Simulation summary

Task: estimate the r2SCAN ΔSCF on r2SCAN+rVV10 geometries result for a surface Cu atom (bonded to H and 9 Cu, and to Al of the adsorbate; 0.1 Å above the adsorbate-free surface's top heavy atom; one of 2 alike) beside reacted AlH3(NEtMe2) (split into C4H13AlN (on Cu) and H (on Cu)) on bare Cu(111) (coverage 1.14 per nm²) (remark: its lab check passed, but had no case like this; other products may be lower).
Answer: core-level Cu 2p3/2 binding energy (from the Fermi level, calibrated to one measured line) 933.17 eV, core-level Cu 2p3/2 binding-energy shift (relative to the substrate's own line) 0.37 eV, initial-state part of the Cu 2p3/2 shift (relative to the substrate's own line) 0.52 eV and final-state (screening) part of the Cu 2p3/2 shift (relative to the substrate's own line) -0.15 eV